{"compound": "NdY2Ta3O12", "space_group": "C2/c", "method": "DFT (r2SCAN)", "shear modulus [GPa]": 72, "Young's modulus of elasticity [GPa]": 188}
{"compound": "magnesium manganese vanadium oxide (Mg7Mn3V3O13)", "space_group": "R3", "method": "DFT (r2SCAN)", "shear modulus [GPa]": 106, "Young's modulus of elasticity [GPa]": 263}
{"compound": "Sc2NbCo2 intermetallic", "space_group": "Immm", "method": "DFT (r2SCAN)", "shear modulus [GPa]": 41, "Young's modulus of elasticity [GPa]": 109}
{"compound": "LiGaTi2O6", "space_group": "P-31m", "method": "DFT (r2SCAN)", "shear modulus [GPa]": 97, "Young's modulus of elasticity [GPa]": 249}
{"compound": "As1 Lu1 Rh2 Sb1 V1", "space_group": "P-4m2", "method": "DFT (r2SCAN)", "shear modulus [GPa]": 60, "Young's modulus of elasticity [GPa]": 159}
{"compound": "Ca4MgRu intermetallic", "space_group": "F-43m", "method": "DFT (r2SCAN)", "shear modulus [GPa]": 17, "Young's modulus of elasticity [GPa]": 43}
{"compound": "FeCo3", "space_group": "Fm-3m", "method": "DFT (r2SCAN)", "shear modulus [GPa]": 104, "Young's modulus of elasticity [GPa]": 267}
{"compound": "ordered GaAs0.75P0.25", "space_group": "P-43m", "method": "DFT (r2SCAN)", "shear modulus [GPa]": 50, "Young's modulus of elasticity [GPa]": 123}
{"compound": "gold chromium oxide (Au3Cr11O18)", "space_group": "P-1", "method": "r²SCAN+U", "shear modulus [GPa]": 78, "Young's modulus of elasticity [GPa]": 206}
{"compound": "CsGaTe2", "space_group": "P41212", "method": "r²SCAN+rVV10", "shear modulus [GPa]": 9, "Young's modulus of elasticity [GPa]": 23}
{"compound": "ordered Sn0.625Ge0.125Si0.25", "space_group": "I-4", "method": "DFT (r2SCAN)", "shear modulus [GPa]": 36, "Young's modulus of elasticity [GPa]": 88}
{"compound": "sodium silver cobalt oxide (NaAgCo2O4)", "space_group": "P-3m1", "method": "r²SCAN+U", "shear modulus [GPa]": 68, "Young's modulus of elasticity [GPa]": 181}
{"compound": "Co4NiBe3GeSi", "space_group": "R3m", "method": "DFT (r2SCAN)", "shear modulus [GPa]": 116, "Young's modulus of elasticity [GPa]": 293}
{"compound": "La6MgIn intermetallic", "space_group": "P-6m2", "method": "DFT (r2SCAN)", "shear modulus [GPa]": 17, "Young's modulus of elasticity [GPa]": 43}
{"compound": "thallium lead telluride (Tl4PbTe3)", "space_group": "I4/mcm", "method": "r²SCAN+rVV10", "shear modulus [GPa]": 18, "Young's modulus of elasticity [GPa]": 46}
{"compound": "C1 Mo1 N3 Nb1 Ta2", "space_group": "P3m1", "method": "DFT (r2SCAN)", "shear modulus [GPa]": 235, "Young's modulus of elasticity [GPa]": 575}